First-principles data

[rev-vdW-DF2] CH3Cl(ads) on the mixed Mo–Si termination of tetragonal MoSi2(110): nearest surface Mo distance from adsorbate Cl = 2.61 Å, length of the C–H bond in the adsorbed state = 1.09 Å, length of the C–Cl bond in the adsorbed state = 1.82 Å